GGA-PBEsol gives vacancy-compensated, anion-doped Pca2₁ Hf0.5Zr0.5O2 with N on 9.38% of anion sites and 4.69% of O sites empty (unstressed, one Hf16Zr16O55N6 special quasi-random structure, single-domain, long axis labelled 1, positive 3 along the polarization relative to the fluorite parent phase) (remark: not checked against measurements; a more distorted form of the stress-free polar phase is lower) a piezoelectric constant d33 of -1.5 pm/V, a piezoelectric constant d31 of 0.7 pm/V, a piezoelectric constant d32 of -2.0 pm/V, a piezoelectric constant d15 of 0.6 pm/V, a piezoelectric constant d24 of 9.4 pm/V and a piezoelectric constant d33,f of a clamped film (along c) of -1.98 pm/V.

scalar-relativistic r2SCAN predicts that the cobalt–xenon neutral-atom pair in isolation (in the lowest electronic state located) has a highest occupied orbital energy (2.2 Å apart) of -3.80 eV, a highest occupied orbital energy (2.4 Å apart) of -4.01 eV, a highest occupied orbital energy (2.6 Å apart) of -3.93 eV and a highest occupied orbital energy (2.8 Å apart) of -3.86 eV.

RPBE ΔSCF on r2SCAN+rVV10 geometries predicts that a Cl atom (in Cl4Mo; bonded to Mo, and to Al and Ru of the surface) of reacted MoCl5 (split into Cl4Mo (on Al and Ru) and Cl (on Al and Ru)) on bare RuAl(110) (coverage 1.00 per nm²) (remark: its lab check passed, but had no case like this; other products may be lower) has a core-level Cl 2p3/2 binding energy (from the Fermi level, calibrated to one measured line) of 198.80 eV.

G₀W₀@r2SCAN + r2SCAN relaxation energies predicts that Rh on Ga's site in CuAu-ordered GaAlAs2 [P-4m2] (an ordered alloy) (remark: less sure for a partly filled d or f shell; a charge may not be stable; not converged with the cell's size; not checked against measurements) has a transition level above valence band (+2/+1) of 0.20 eV.